Compound & Space group & System & Functional & ZT_max (n-type, T = 600 K, κph scaled from 300 K) \\
\hline
AuSbSe & Pca21 & - & derived from AMSET without the carriers' screening of phonons (r2SCAN's bands fitted to HSE06's, with spin-orbit coupling), and from the phonons' Boltzmann equation (r2SCAN+D4) & 0.886 \\
InAl7As8 & F-43m & - & derived from AMSET without the carriers' screening of phonons (r2SCAN's bands fitted to HSE06's, with spin-orbit coupling), and from the phonons' Boltzmann equation (r2SCAN) & 0.101 \\
BiSb3Se6 & P21/m & - & derived from AMSET without the carriers' screening of phonons (r2SCAN's bands fitted to HSE06's, with spin-orbit coupling), and from the phonons' Boltzmann equation (r2SCAN+rVV10) & 0.485 \\
AgAlGeTe4 & I-4 & - & derived from AMSET without the carriers' screening of phonons (r2SCAN's bands fitted to HSE06's, with spin-orbit coupling), and from the phonons' Boltzmann equation (r2SCAN+rVV10) & 0.411 \\
Cd2SiS4 & I-4 & temperature: 300 & derived from AMSET without the carriers' screening of phonons (r2SCAN's bands fitted to HSE06's, with spin-orbit coupling), and from the phonons' Boltzmann equation (r2SCAN) & 0.076 \\
chalcopyrite ZnSiAs2 & - & - & derived from AMSET without the carriers' screening of phonons (r2SCAN's bands fitted to HSE06's, with spin-orbit coupling), and from the phonons' Boltzmann equation (r2SCAN) & 0.325 \\
Zn2Si2AsP3 & C2 & - & derived from AMSET without the carriers' screening of phonons (r2SCAN's bands fitted to HSE06's, with spin-orbit coupling), and from the phonons' Boltzmann equation (r2SCAN) & 0.1911 \\
HgCd3S4 & P-43m & - & derived from AMSET without the carriers' screening of phonons (r2SCAN's bands fitted to HSE06's, with spin-orbit coupling), and from the phonons' Boltzmann equation (r2SCAN+rVV10) & 0.186 \\
Ag2Al2Te3Se & C2 & - & derived from AMSET without the carriers' screening of phonons (r2SCAN's bands fitted to HSE06's, with spin-orbit coupling), and from the phonons' Boltzmann equation (r2SCAN+rVV10) & 0.52 \\
AgZn3InS5 & P1 & - & derived from AMSET without the carriers' screening of phonons (r2SCAN's bands fitted to HSE06's, with spin-orbit coupling), and from the phonons' Boltzmann equation (r2SCAN) & 0.119 \\
Bi2Se2S & Pnma & - & derived from AMSET without the carriers' screening of phonons (r2SCAN's bands fitted to HSE06's, with spin-orbit coupling), and from the phonons' Boltzmann equation (r2SCAN+rVV10) & 0.435 \\
Cd3SeS2 & Fdd2 & - & derived from AMSET without the carriers' screening of phonons (r2SCAN's bands fitted to HSE06's, with spin-orbit coupling), and from the phonons' Boltzmann equation (r2SCAN+rVV10) & 0.119 \\
ReTe2 & P-1 & - & derived from AMSET without the carriers' screening of phonons (r2SCAN's bands fitted to HSE06's, with spin-orbit coupling), and from the phonons' Boltzmann equation (r2SCAN+rVV10) & 0.147 \\
In4Se3 & Pnnm & - & derived from AMSET without the carriers' screening of phonons (r2SCAN's bands fitted to HSE06's, with spin-orbit coupling), and from the phonons' Boltzmann equation (r2SCAN+rVV10) & 0.59 \\
Cu2HgSiSe2S2 & C2 & - & derived from AMSET without the carriers' screening of phonons (r2SCAN's bands fitted to HSE06's, with spin-orbit coupling), and from the phonons' Boltzmann equation (r2SCAN) & 0.37 \\
kesterite Cu2ZnGeS4 & I-4 & - & derived from AMSET without the carriers' screening of phonons (r2SCAN's bands fitted to HSE06's, with spin-orbit coupling), and from the phonons' Boltzmann equation (r2SCAN) & 0.146 \\